DFT results

[HSE06] cubic Pt3In7 (Im-3m), point defect Cu_{In} (4-fold site), 1 out of 28 (remark: doubtful): energy of substitution = 1.23 eV
[HSE06] WAl12 (Im-3), Cu substituting for Al, 1 in 48 (remark: doubtful): energy of substitution = 0.58 eV
[HSE06] Sb2Se3 (P21/m), (010) surface, 4.0 Å film: electron affinity = 3.42 eV; vs experiment: Sb2Se3 (Pnma): electron affinity = 4.15 eV
[LDA] CaLa2Zn (Immm), (001) surface, 18.4 Å film: density of states within about 0.2 eV of the Fermi energy = 1.347 states/eV per atom
[rev-vdW-DF2] In3GaAl2N6 (C2), (100) surface, 14.9 Å film: electron affinity = 4.59 eV
[r2SCAN] Ta5W3 (P4/mmm), (110) surface, 6.8 Å film: workfunction = 4.84 eV
[r2SCAN] tetragonal CoCu3Al4 (P4/mmm), (110) face, 6.2 Å slab: magnetic moment = 0.11 μB/atom
[PBEsol] zinc-blende TiC (F-43m), neutral point defect V_{Ti}, 54-atom simulation cell (remark: doubtful): total magnetic moment per cell = 2.001 Bohr magnetons
[r2SCAN] triclinic ScPtO4 (P-1): cell volume per atom = 12.2 Å^3/atom
[SevenNet-0+D3(BJ) (machine-learned potential)] orthorhombic AgC4N3 (Ima2) (remark: doubtful: it relaxed to a cell whose proportions differ from the given one's by over 8%): cell volume per atom = 15.0 Å^3/atom
[LDA] cubic Cu2P (Fm-3m), (111) face, 9.4 Å slab (remark: doubtful: it includes the strain energy of another functional's geometry): surface energy γ = 0.95 J/m²
[TPSS] rhombohedral Mg4PdAg2 (R-3m), neutral point defect Mg_{Pd}, 28-atom simulation cell: density of states within about 0.4 eV of the Fermi energy = 0.324 states/eV per atom
[r2SCAN+rVV10] trigonal NiCu2Zn3 (P-3m1), neutral point defect Cu_{Zn} (next to 7 Cu and 1 Ni), 36-atom supercell, elemental reference states (remark: doubtful): energy of formation = 0.33 eV
[LDA] rhombohedral ordered Hg0.8Zn0.2Se0.4Te0.6 (R3m), (11-20) face, 6.6 Å slab (remark: doubtful: it includes the strain energy of another functional's geometry): surface energy γ = 0.25 J/m²
[r2SCAN+SOC] Lu2Cu2In (P4/mbm) (remark: doubtful: it includes the strain energy of another functional's geometry): E_form = -0.44 eV atom⁻¹
[GAM] cubic Nb3Au (Pm-3n), point defect Ge_{Au}, 1 out of 8 (remark: doubtful: it includes the strain energy of another functional's geometry): energy of substitution = -1.91 eV
[HSE06] tetragonal Cu2InFeSe4 (I-42m), (100) face, 5.6 Å slab: magnetic moment = 0.38 μB/atom
[optPBE-vdW] rhombohedral ScPdCuNi3 (R3m): density of states within about 0.4 eV of the Fermi energy = 1.244 states/eV per atom, ΔH_mix relative to ScPdNi4 (F-43m) and ScPdCu4 (F-43m) = 2.018 meV atom⁻¹
[r2SCAN] thortveitite-type Mn2P2O7, point defect Fe_{Mn}, 1 out of 8 (remark: not the ground state): total magnetic moment per cell = 39 Bohr magnetons, largest local magnetic moment (spin contribution) = 4.414 Bohr magnetons
[PBEsol] cubic MgCu6O8 (Fm-3m), neutral point defect V_{Cu}, 30-atom supercell, elemental reference states: energy of formation = 2.58 eV
[HSE06] Hf2AlSi2 (Immm), neutral Si vacancy, 30-atom cell, from the pure elements (remark: doubtful: it includes the strain energy of another functional's geometry): energy of formation = 1.28 eV
[PBEsol+DMFT] orthorhombic AgNbSe3 (Cmcm), (100) face, 5.2 Å slab: maximum long-time d-shell magnetic moment in the paramagnetic phase = 0.118 Bohr magnetons, maximum equal-time d-shell moment = 1.667 Bohr magnetons, effective mass enhancement = 1.036
[PBEsol] WMoCrC3 (P3m1): density of states within about 0.2 eV of the Fermi energy = 0.225 states/eV per atom, Hill-averaged shear modulus G_H = 260.2 GPa, E_VRH = 634.4 GPa, elastic stiffness constant C11 = 656.4 GPa, elastic stiffness constant C12 = 225.1 GPa, elastic stiffness constant C13 = 188.7 GPa
[PBEsol+D3(BJ)] monoclinic InAlTe3 (Cc), (010) face, 6.4 Å slab: ionization potential (IP) = 5.17 eV
[HSE06] YNi2SiP (I4mm) (remark: doubtful: it includes the strain energy of another functional's geometry): E_form = -1.06 eV atom⁻¹
[PET-MAD-S 1.6 (machine-learned potential)] monoclinic ordered Sb3Te1.5Se0.5 (Pm): elastic-constant Debye temperature T_D = 171.4 K
[RPA@r2SCAN] monoclinic TaVB2 (Pm): ΔH_mix relative to TaB (Cmcm) and VB (Cmcm) = 27.24 meV atom⁻¹
[r2SCAN] tetragonal AgAl2Te4 (P-42m), neutral point defect Te_{i}, 28-atom simulation cell: density of states within about 0.4 eV of the Fermi energy = 0.312 states/eV per atom
[HSE06] monoclinic MgAg8Sn2 (C2/m), (110) face, 7.9 Å slab: workfunction = 4.15 eV
[PBEsol] orthorhombic BaMgSi (Pnma): cell length a = 8.140 Å, unit-cell parameter b = 4.761 Å, c lattice constant = 8.257 Å
[r2SCAN+rVV10] Mg2SnSiP4 (I-4), Pb substituting for Sn, 1 in 8: calculated maximum bandgap in the neighbourhood of the Fermi energy = 1.655 eV, calculated E_gap (HOMO-LUMO) = 1.655 eV
[PBEsol] orthorhombic Ca2LaRh (Cmcm) (remark: without LO-TO splitting): highest optical phonon frequency at Γ = 199 1/cm